tetragonal MoReS6 in P4/m, at 4 GPa | PBEsol | ΔV/V -2.939 %
trigonal silicon carbide in P3m1, at 1.5 GPa | PBE | ΔV/V -0.689 %
hexagonal InAlGe in P6_3/mmc, at 2 GPa | PBEsol | ΔV/V -4.540 %
HfW2CN2 in P3m1, at 3 GPa | r2SCAN | ΔV/V -0.900 %
rhombohedral SrAl2ZrO6 in R32, at 8 GPa | PBEsol | ΔV/V -3.857 %
rhombohedral Al2PAs in R3m, at 2 GPa | PBE | ΔV/V -2.510 %
hexagonal PbTaTe3 in P6_3/mmc, at 1 GPa | PBEsol | ΔV/V -1.882 %
tetragonal Hf5SiN8 in I-4, at 4 GPa | PBE | ΔV/V -3.136 %